{"compound": "ordered PdTe₀.₅Se₀.₅S", "space_group": "P2₁, #4", "method": "DFT-HSE06", "calculated energy gap [eV]": 1.54}
{"compound": "GeSn3", "space_group": "Pmmn", "method": "DFT-PBEsol", "near-Fermi-level density of states (DOS, window half-width ≈ 0.2 eV) [states/eV per atom]": 0.064}
{"compound": "SrBiFeTiO₆", "space_group": "R3, #146", "method": "DFT-r2SCAN", "remark": "not the ground state", "elastic stiffness c44 [GPa]": 46.63, "highest spin magnetic moment among all atomic sites [Bohr magnetons]": 4.006, "Voigt-Reuss-Hill Poisson ratio ν_VRH": 0.292, "longitudinal sound velocity vl (polycrystalline) [km/s]": 5.455, "polycrystalline transverse sound velocity [km/s]": 2.958, "Debye temperature from elastic wave velocities [K]": 424.9}
{"compound": "RhPt₂AlGa", "space_group": "Cmmm, #65", "system": "biaxial ε∥ = +2.4%, (100) plane", "method": "DFT-PBEsol", "atomic volume [A^3/atom]": 14.8}
{"compound": "Ba₂CaSe₃", "space_group": "P-3m1, #164", "system": "in the Ba₂CaS₃ lattice", "method": "DFT-PBEsol", "calculated smallest direct gap [eV]": 1.861}
{"compound": "UNi₅Si₃", "space_group": "P4/mmm, #123", "method": "DFT-PBEsol", "remark": "doubtful", "near-Fermi-level density of states (DOS, window half-width ≈ 0.2 eV) [states/eV per atom]": 1.359, "highest spin magnetic moment among all atomic sites [Bohr magnetons]": 1.785}
{"compound": "LiIn2BiSe2", "space_group": "I-4m2", "method": "PET-MAD-S 1.6 (machine-learned potential)", "elastic stiffness c44 [GPa]": 22.38, "Voigt-Reuss-Hill Poisson ratio ν_VRH": 0.293, "longitudinal sound velocity vl (polycrystalline) [km/s]": 3.169, "polycrystalline transverse sound velocity [km/s]": 1.713, "Debye temperature from elastic wave velocities [K]": 183.2}
{"compound": "ordered Hf₀.₇₅Ti₀.₂₅Se₂", "space_group": "R-3m, #166", "system": "in the Hf₃TiS₈ lattice", "method": "rSCAN", "near-Fermi-level density of states (DOS, window half-width ≈ 0.4 eV) [states/eV per atom]": 0.144}